First-principles data

compound  symmetry  method  result
CN2Rb2  C2/m  r2SCAN50  theoretical smallest direct gap 6.859 eV
TiTa4Mo  C2/m  EAM (force field)  shear modulus (Hill average) 68.09 GPa; Young's modulus (Hill average) 181.4 GPa; Poisson's ratio (Hill average) 0.332; longitudinal speed of sound in a polycrystal 4.448 km/s; transverse speed of sound in a polycrystal 2.229 km/s; elastic Debye temperature 286.6 K